| formula | case | method | remark | thermodynamic transition level ε(0/-2) relative to the 4H-SiC valence band maximum [eV] | thermodynamic charge-transition level ε(0/-2) below the conduction-band minimum of 4H-SiC [eV] | trap energy E<sub>T</sub> − E<sub>V</sub> for the 0/-2 transition, with respect to the a-SiO<sub>2</sub> valence band [eV] | energy from the 0/-2 transition level up to the amorphous SiO<sub>2</sub> CBM [eV] |
|---|---|---|---|---|---|---|---|
| interstitial O near the interface of SiO2 on 4H-SiC(1-100) | 0.1 Å into the amorphous SiO2 from interface 2, bonded to 3 Si at charge +2, bonded to 2 Si at charge -2 | HSE06 | one site in one model; its rebonding leaves an atom further out short of a bond; its depth differs with its charge; this method missed its lab check | 3.11 | 0.03 | 5.60 | 1.87 |